Crystal	Symmetry	System	Method	Result
Hf2ZrS2Se4	P3m1	As substituting for Se (site 3 of 4), 1 in 16	PET-OMat-S+D3(BJ) (machine-learned potential)	substitution energy 2.11 eV
PdS2	Pbca	(010) surface, 5.6 Å film	LDA	ionization potential 5.72 eV